First-principles data

Formula & System & Functional & Remark & BE(Al 2p3/2) relative to E$_{vac}$ of the surface prior to adsorption (single-line experimental calibration) [eV] \\
\hline
F/a-Al$_{2}$O$_{3}$ at 7.2 F atoms nm⁻² & surface Al atom (bonded to F and 4 O, and to F of the adsorbate; 1.8 Å below the adsorbate-free surface's top heavy atom) beside intact adsorbed MoF6, at a coverage of 0.90/nm² & HSE06 ΔSCF on r²SCAN+rVV10 geometries & its lab check passed, but had no case like this; one small patch, and a learned potential made the glass; the surface is metastable, as it has a lower form; its calibration, in a metal, may not carry over; at best metastable, as a reacted form is lower & 82.05 \\